Simulation summary

At the HSE06 level, PbSnGe₂Te₄ (space group R3m) shows an energy of formation of -0.2 eV per atom. At the r2SCAN level, AlBO₃ (space group C2/c) shows an energy of formation of -2.9 eV per atom. According to r2SCAN+rVV10, NdScTe₆ (space group Pmmn) has a density of 6.66 g/cm³, an energy above competing phases of 43 meV/atom and a states at Fermi level of 0.25 per eV per atom. According to r2SCAN, CaBeO₂ (space group P3₁21) has a bulk modulus of 144 GPa. According to r2SCAN, Ba₃Sc₂F₁₂ (space group P4/mbm) has a volume of 15 Å³ per atom. At the r2SCAN+rVV10 level, Pt2AuIn3Sn3 (space group P3m1) shows a ratio of the second-greatest to the greatest of the three principal plasma energies of 1, a share of sunlight that a flat surface absorbs of 36 %, a transmittance of daylight through a film 10 nm thick of 17 %, a plasmonic quality −ε1/ε2 at 633 nm of 0.00, a reflectance at 633 nm of 54 % and a contrast of the reflectance between polarisations at 633 nm of 2 points. According to r2SCAN, ScMg₃B₈ (space group Fmmm) has a plasma energy in r2SCAN of 4.19 eV, a resistivity at 300 K of a square wire 8 nm wide in r2SCAN of 37.2 μΩ cm, a phonon-limited resistivity at 77 K by Ziman's formula in r2SCAN of 0.41 μΩ cm, a Drude lifetime of the electrons at 300 K in r2SCAN of 11.8 fs, a rise of the phonon-limited resistivity with temperature at 300 K of 0.608 % per K and a ratio of the highest to the lowest resistivity by direction in r2SCAN of 1.30. At the r2SCAN+D4 level, NbSI₂ (space group P1) shows a calculated excess of a free layer's least direct gap over its band gap of 0.00 eV, a depth of a free layer's highest filled level below the vacuum's of 5.52 eV, a step in the vacuum level across a free layer of 0.00 eV, a calculated excess of a free layer's band gap over the crystal's of 0.06 eV and a net moment of a free layer of 0 μB per nm².